DFT results

Calculations on NaTCM in P-1 with r²SCAN yield a F_vib(50 K) of 116 meV per atom, a F_vib(100 K) of 113 meV per atom, a F_vib(200 K) of 102 meV per atom, a F_vib(298 K) of 84 meV per atom, a F_vib(600 K) of -2 meV per atom and a F_vib(1000 K) of -165 meV per atom.